Computed values

compound; system; functional; remark; shift of the onset of the O K-edge absorption (relative to the same atom without the defect) [eV]; shift of the centroid of the O K-edge absorption (relative to the same atom without the defect) [eV]
amorphous In-Ga-Zn oxide (In:Ga:Zn = 4:2:3); "O atom (neighbours Zn at 2.05 Å (which has 4 O), In at 2.14 Å (5 O), In at 2.17 Å (6 O), In at 2.27 Å (5 O); 2.54 Å from the defect) at an O vacancy (charge 0; the missing O was bonded to 3 In and 1 Zn; nearest metals In at 1.7 Å, In at 2.1 Å, Zn at 2.4 Å, In at 2.7 Å and Zn at 3.1 Å)"; LAK with a full core hole on r²SCAN geometries; "such values missed their lab check; a learned potential made the glass; it may ionize in a larger cell"; -0.24; 0.13